r²SCAN+U gives Cs2F6MgV in Fm-3m, No. 225 a site moments (V) of 2.35 μB. DFT-r2SCAN gives Ti4CoNi in P4/mmm a site moments (Co) of 1.23 μB and a site moments (Ni) of 0.08 μB. r²SCAN+U predicts that BiCu3O4 in Pm-3n, No. 223 has a site moments (Cu) of 0.43 μB and a site moments (O) of 0.20 μB. r²SCAN+rVV10 predicts that CsMnSe3Zr in Cmcm, No. 63 has a site moments (Mn) of 3.91 μB and a site moments (Zr) of -0.31 μB. DFT-r2SCAN gives Mg4MnNb3N8 in R-3m a site moments (Mn) of 3.62 μB and a site moments (Nb) of 0.03 μB. r²SCAN+rVV10 predicts that 2H-NbSe2 in P63/mmc has a site moments (Nb) of 0.53 μB. DFT-r2SCAN predicts that CoGeLa2N in P21/m, No. 11 has a site moments (Co) of 1.25 μB, a site moments (Ge) of 0.04 μB and a site moments (N) of 0.08 μB. r²SCAN+U gives CsF6KU in P312, No. 149 a site moments (U) of 1.66 μB. DFT-r2SCAN predicts that LiCuRuF6 in Pc has a site moments (Cu) of 0.65 μB and a site moments (Ru) of 0.75 μB. r²SCAN+rVV10 gives Br4CeLa in P2/m, No. 10 a site moments (La) of 0.06 μB and a site moments (Ce) of 1.33 μB. DFT-r2SCAN gives EuGe2RhRu in I-4m2, No. 119 a site moments (Eu) of 6.74 μB and a site moments (Ru) of -0.05 μB. r²SCAN+U gives TlCdPuBr6 in P-31c a site moments (Pu) of 4.82 μB. DFT-r2SCAN predicts that Cu4SnTi in F-43m, No. 216 has a site moments (Ti) of 1.35 μB and a site moments (Cu) of 0.04 μB. r²SCAN+U predicts that ThNp2F11 in Ibam has a site moments (Np) of 3.00 μB. DFT-r2SCAN gives Fe14GeV in Cmmm, No. 65 a site moments (V) of -1.74 μB and a site moments (Ge) of -0.07 μB. r²SCAN+U predicts that BaWF7 in P21/m has a site moments (W) of 0.46 μB.